Computed values

When ZrNiGeSi (space group No. 31) is calculated with hybrid DFT (HSE06), the calculated energy gap is 0.00 eV. When TiTa2Nb3 (space group No. 123) (uniaxial strain ∥ [110]: -3%) is calculated with DFT (PBEsol), the atomic volume is 17.3 A^3/atom. When SiSe2 (space group No. 72) (P = 6 GPa) is calculated with rVV10, the atomic volume is 22.9 A^3/atom. We ran hybrid DFT (HSE06) on W3MoSe8 (space group No. 187) ((0001) plane strained biaxially by +2.4%) and found that its calculated energy gap is 0.95 eV.